First-principles data

| compound | space group | system | functional | result |
|---|---|---|---|---|
| GaIn3Se3S | Cm, #8 | - | HSE06+D3(BJ) | calculated band-gap energy 1.35 eV |
| Ni2TiMg | Fm-3m, #225 | in the unit cell of MgZrNi2 | DFT-HSE06 | calculated band-gap energy 0.00 eV |
| Ca2LiAsO | P4/mmm, #123 | - | CAM-B3LYP | calculated band-gap energy 3.83 eV |
| Hf2N2S | Immm, #71 | - | DFT-PBEsol | distance from hafnium to the furthest atom in its first coordination sphere 2.129 Å |